Calculated properties

Formula	System	Functional	Remark	⁶⁷Zn quadrupolar coupling constant C_Q [MHz]
a-InGaZnO4 (low density, 4.75 g/cc)	Zn atom (bonded to 4 O at 1.91 to 2.07 Å), defect-free, melt-quenched sample 7	LAK on r²SCAN geometries	such values missed their lab check; a learned potential made the glass	-21.6